DFT results

Calculations on tetragonal La2Ni3MnPb4 in P-4m2, no. 115 with DFT (LDA) (remark: not the ground state) yield a net spin moment of 0.35 μB/atom. Calculations on orthorhombic Gd4PtHg2Ga in Pmmm, no. 47 (-0.75% uniaxial strain along [010]) with HISS yield a net spin moment of 3.65 μB/atom. With DFT-PBEsol, we obtain for tetragonal Ba3EuTi4O10 in I4/mmm, no. 139 a net spin moment of 0.35 μB/atom. With r²SCAN+D3(BJ), we obtain for monoclinic CuV3O8 in C2/m, no. 12 (+1% biaxial strain in the (010) plane) (remark: doubtful: the result may have an error that comes from the set-up or the analysis) a net spin moment of 0.15 μB/atom. With DFT (r2SCAN), we obtain for orthorhombic Ti6Cr5Al in Immm, no. 71 a net spin moment of 0.63 μB/atom. With DFT (r2SCAN), we obtain for rhombohedral BaNi4O8 in R-3m, no. 166 a net spin moment of 0.15 μB/atom. With optB88-vdW, we obtain for trigonal ordered Hf0.5Ti0.5Fe2 in P-3m1, no. 164 (remark: doubtful) a net spin moment of 0.98 μB/atom. With DFT (r2SCAN), we obtain for orthorhombic MnCo5Ga6 in Cmmm, no. 65 (on the lattice of MnCo5Al6) a net spin moment of 0.53 μB/atom.